Computed values

When P21/c HfO$_{2}$ with 3.12% of the cations replaced by Mg and 6.25% by Nb (stress-free, one quasi-random Hf29Nb2MgO64 cell) is calculated with DFT-r2SCAN, the average clamped static dielectric constant is 18.6, the ε$_{min}$^S (static, smallest principal value) is 15.2, the intermediate principal static dielectric constant at constant strain is 19.4 and the maximum principal static dielectric constant, strain-clamped is 21.3.